Ta3WSi2 (C2), +3.6% shear strain between [001] and [010] by SevenNet-l3i5 (machine-learned potential) → strain energy Es 5.793 meV/atom, τ 3.254 GPa